Simulation summary

Crystal	Space group	System	Method	Remark	Result
ZnCuLiTe2 (112)	No. 8	-	r²SCAN	-	E_surf 0.20 J m⁻²
NbBiLi2O6	No. 146	-	r²SCAN	-	cell volume per atom 11.0 Å3/atom
PbP2O7	No. 2	-	r²SCAN+rVV10	-	mass density 4.69 g/cm³; E_compound − E_competing phases 36 meV atom⁻¹; E_coh 4.96 eV per atom
Na12Nb4O17 (100)	No. 1	-	r²SCAN	may be polar	E_surf 0.65 J m⁻²
In8Cs7Sb8As3Te	No. 4	-	r²SCAN+rVV10	-	calculated energy gap 1.16 eV
Al3Ga5GeO14	No. 8	-	r²SCAN	-	magnetization M 0.00 μB/atom
Fe3Se7	P21/c	no spin	r²SCAN+rVV10	-	mass density 6.95 g/cm³; E_coh 3.65 eV per atom; density of states at the Fermi energy 0.097 per eV per atom
beta-GeSe2 (001)	-	-	r²SCAN+rVV10	-	semilocal ionisation potential IP = E_vac − EV 6.04 eV; χ (semilocal DFT) 4.18 eV
SnTa3S6	P63/mcm	-	r²SCAN	-	cell volume per atom 21.2 Å3/atom
Zr7Lu8N6	No. 162	-	r²SCAN	-	magnetization M 0.00 μB/atom
LaSiTe3	R-3	-	r²SCAN+rVV10	-	magnetization M 0.00 μB/atom
ordered In0.5Ga0.5N	No. 21	-	the study of doping limits (r²SCAN, against HSE06's band edges)	-	p-type pinning level E_pin − E_VBM 0.34 eV